With r2SCAN+rVV10, we obtain for hexagonal cesium cadmium bromide a mean vibrational wavenumber of the Cs sublattice of 43 cm^-1, a mean vibrational wavenumber of the Cd sublattice of 98 cm^-1 and a mean vibrational wavenumber of the Br sublattice of 93 cm^-1.
With r2SCAN+U, we obtain for Na4FeO3 (Cc) a mean vibrational wavenumber of the Na sublattice of 203 cm^-1, a mean vibrational wavenumber of the Fe sublattice of 216 cm^-1 and a mean vibrational wavenumber of the O sublattice of 356 cm^-1.
Calculations on tetragonal YBiV₂O₈ (I4̄m2, #119) with r²SCAN yield a mean vibrational wavenumber of the Y sublattice of 172 cm^-1, a mean vibrational wavenumber of the Bi sublattice of 93 cm^-1, a mean vibrational wavenumber of the V sublattice of 422 cm^-1 and a mean vibrational wavenumber of the O sublattice of 410 cm^-1.
With r2SCAN+U, we obtain for triclinic ZnMn₂GaO₆ (P1, #1) a first moment of the normalized phonon density of states of 373 cm^-1, a Debye temperature θ_D from the average phonon frequency of 716 K, a largest gap in the phonon spectrum of 0 cm^-1, a zero-point energy of 69.4 meV atom⁻¹ and a specific heat at constant volume at 298 K of 0.551 kJ/(kg K).
Calculations on cubic V₄SiSe₈ (F4̄3m, #216) with r²SCAN yield a mean vibrational wavenumber of the V sublattice of 213 cm^-1, a mean vibrational wavenumber of the Si sublattice of 323 cm^-1 and a mean vibrational wavenumber of the Se sublattice of 155 cm^-1.
Calculations on orthorhombic SrSbF₅ (Pbcm, #57) with r²SCAN yield a mean vibrational wavenumber of the Sr sublattice of 131 cm^-1, a mean vibrational wavenumber of the Sb sublattice of 165 cm^-1 and a mean vibrational wavenumber of the F sublattice of 264 cm^-1.
With r2SCAN+rVV10, we obtain for orthorhombic Hf(SO₄)₂·4H₂O (Fddd, #70) a mean vibrational wavenumber of the Hf sublattice of 151 cm^-1, a mean vibrational wavenumber of the H sublattice of 1658 cm^-1, a mean vibrational wavenumber of the S sublattice of 693 cm^-1 and a mean vibrational wavenumber of the O sublattice of 501 cm^-1.
With r²SCAN, we obtain for hexagonal Co₃Ni (P6₃/mmc, #194) a mean vibrational wavenumber of the Co sublattice of 217 cm^-1 and a mean vibrational wavenumber of the Ni sublattice of 215 cm^-1.
Calculations on tetragonal Ti₅Si₃ (pentatitanium trisilicide) (I4/mcm, #140) with r²SCAN yield a mean vibrational wavenumber of the Ti sublattice of 229 cm^-1 and a mean vibrational wavenumber of the Si sublattice of 321 cm^-1.
Calculations on double perovskite Ba₂CaIrO₆ with r²SCAN yield a mean vibrational wavenumber of the Ba sublattice of 89 cm^-1, a mean vibrational wavenumber of the Ca sublattice of 267 cm^-1, a mean vibrational wavenumber of the Ir sublattice of 204 cm^-1 and a mean vibrational wavenumber of the O sublattice of 386 cm^-1.
Calculations on beta-GaSe (P63/mmc) with r2SCAN+rVV10 yield a mean vibrational wavenumber of the Ga sublattice of 173 cm^-1 and a mean vibrational wavenumber of the Se sublattice of 155 cm^-1.
Calculations on Heusler Zr₂TiAl with r²SCAN yield a mean vibrational wavenumber of the Zr sublattice of 142 cm^-1, a mean vibrational wavenumber of the Ti sublattice of 161 cm^-1 and a mean vibrational wavenumber of the Al sublattice of 243 cm^-1.